DFT results

half-Heusler VCoSn (space group F-43m), temperature: 300, bands: hse06, carriers: holes, doping: 19 by AMSET without the carriers' screening of phonons (r²SCAN's bands fitted to HSE06's, with spin-orbit coupling) -> AMSET hole drift mobility at T = 300 K 33 cm²/Vs, hole drift mobility along the second-best axis at T = 300 K from AMSET 33 cm²/Vs, polar optical phonon (POP) fraction of intrinsic hole scattering at 300 K 64 %, inverse hole lifetime due to polar phonons in the impurity-free crystal at 300 K 21.6 per ps, hole drift mobility μ computed using AMSET at a carrier density of 10¹⁹ cm⁻³ and 300 K 29 cm²/Vs, hole conductivity σp from AMSET (10¹⁹ holes/cm³, 300 K) 47 S/cm
Ag2HgP8 (space group P2_1/c), temperature: 300, bands: hse06, carriers: holes, doping: 19 by AMSET without the carriers' screening of phonons (r²SCAN's bands fitted to HSE06's, with spin-orbit coupling) -> AMSET hole drift mobility at T = 300 K 42 cm²/Vs, hole drift mobility along the second-best axis at T = 300 K from AMSET 29 cm²/Vs, polar optical phonon (POP) fraction of intrinsic hole scattering at 300 K 98 %, inverse hole lifetime due to polar phonons in the impurity-free crystal at 300 K 69.7 per ps, hole drift mobility μ computed using AMSET at a carrier density of 10¹⁹ cm⁻³ and 300 K 38 cm²/Vs, hole conductivity σp from AMSET (10¹⁹ holes/cm³, 300 K) 61 S/cm
Cu2CdP8 (space group P1) by AMSET without the carriers' screening of phonons (r²SCAN's bands fitted to HSE06's, with spin-orbit coupling) -> AMSET hole drift mobility at T = 300 K 121 cm²/Vs, p-type PF_max (AMSET, 300 K) 13.7 μW/(cm K²), thermoelectric power from AMSET for 10¹⁹ holes/cm³ at 300 K 278 μV/K, p-type zT_max at 300 K for an assumed κ_lat 0.33, hole drift mobility along the second-best axis at T = 300 K from AMSET 120 cm²/Vs, inverse hole lifetime due to polar phonons in the impurity-free crystal at 300 K 27.2 per ps
Ca4SbBr5 (space group Cmmm), temperature: 300, bands: hse06, carriers: holes, doping: 19 by AMSET (r²SCAN's bands fitted to HSE06's, with spin-orbit coupling) -> AMSET hole drift mobility at T = 300 K 12 cm²/Vs, hole drift mobility along the second-best axis at T = 300 K from AMSET 14 cm²/Vs, polar optical phonon (POP) fraction of intrinsic hole scattering at 300 K 99 %, inverse hole lifetime due to polar phonons in the impurity-free crystal at 300 K 235.7 per ps, hole drift mobility μ computed using AMSET at a carrier density of 10¹⁹ cm⁻³ and 300 K 22 cm²/Vs, hole conductivity σp from AMSET (10¹⁹ holes/cm³, 300 K) 36 S/cm
LiNbTcBi (space group F-43m), temperature: 300, bands: hse06, carriers: holes, doping: 19 by AMSET without the carriers' screening of phonons (r²SCAN's bands fitted to HSE06's, with spin-orbit coupling) -> AMSET hole drift mobility at T = 300 K 174 cm²/Vs, hole drift mobility along the second-best axis at T = 300 K from AMSET 174 cm²/Vs, polar optical phonon (POP) fraction of intrinsic hole scattering at 300 K 75 %, inverse hole lifetime due to polar phonons in the impurity-free crystal at 300 K 16.4 per ps, hole drift mobility μ computed using AMSET at a carrier density of 10¹⁹ cm⁻³ and 300 K 151 cm²/Vs, hole conductivity σp from AMSET (10¹⁹ holes/cm³, 300 K) 243 S/cm
TmTh2Pt2AgSn3 (space group P3m1), temperature: 300, carriers: holes, doping: 19 by AMSET in r²SCAN with spin-orbit coupling -> AMSET hole drift mobility at T = 300 K 670 cm²/Vs, thermoelectric power from AMSET for 10¹⁹ holes/cm³ at 300 K 242 μV/K, p-type PF_max (AMSET, 300 K) 47.9 μW/(cm K²)
Cs2PdI2Cl4 (space group I4/mmm) by AMSET without the carriers' screening of phonons (r²SCAN's bands fitted to HSE06's, with spin-orbit coupling) -> AMSET hole drift mobility at T = 300 K 4 cm²/Vs, p-type PF_max (AMSET, 300 K) 2.5 μW/(cm K²), thermoelectric power from AMSET for 10¹⁹ holes/cm³ at 300 K 357 μV/K, p-type zT_max at 300 K for an assumed κ_lat 0.06, hole drift mobility along the second-best axis at T = 300 K from AMSET 3 cm²/Vs, inverse hole lifetime due to polar phonons in the impurity-free crystal at 300 K 274.4 per ps
La3Cu3Bi2Sb2 (space group I2_13), temperature: 300, bands: hse06, carriers: holes, doping: 19 by AMSET without the carriers' screening of phonons (r²SCAN's bands fitted to HSE06's, with spin-orbit coupling) -> AMSET hole drift mobility at T = 300 K 401 cm²/Vs, hole drift mobility along the second-best axis at T = 300 K from AMSET 401 cm²/Vs, polar optical phonon (POP) fraction of intrinsic hole scattering at 300 K 97 %, inverse hole lifetime due to polar phonons in the impurity-free crystal at 300 K 10.3 per ps, hole drift mobility μ computed using AMSET at a carrier density of 10¹⁹ cm⁻³ and 300 K 269 cm²/Vs, hole conductivity σp from AMSET (10¹⁹ holes/cm³, 300 K) 431 S/cm
Ag2MgSnSe4 (space group Pc), temperature: 300, bands: hse06, carriers: holes, doping: 19 by AMSET without the carriers' screening of phonons (r²SCAN's bands fitted to HSE06's, with spin-orbit coupling) -> AMSET hole drift mobility at T = 300 K 22 cm²/Vs, hole drift mobility along the second-best axis at T = 300 K from AMSET 16 cm²/Vs, polar optical phonon (POP) fraction of intrinsic hole scattering at 300 K 93 %, inverse hole lifetime due to polar phonons in the impurity-free crystal at 300 K 78.5 per ps, hole drift mobility μ computed using AMSET at a carrier density of 10¹⁹ cm⁻³ and 300 K 15 cm²/Vs, hole conductivity σp from AMSET (10¹⁹ holes/cm³, 300 K) 24 S/cm